Computed values

Compound & Method & Remark & Result \\
\hline
PtCoO$_2$(01$\bar{1}$2) (R$\bar{3}$m) deposited on GaN(110) (F$\bar{4}$3m) & r²SCAN+rVV10 & this method failed a lab check: work of separation & work of separation 1.75 J/m² \\
BaTiO$_3$(11$\bar{2}$0) (R3m) deposited on IrF$_3$(10$\bar{1}$4) (R$\bar{3}$c) & r²SCAN+rVV10 & - & work of separation 2.53 J/m²; shortest distance across 1.95 Å; interface dipole -2.36 eV \\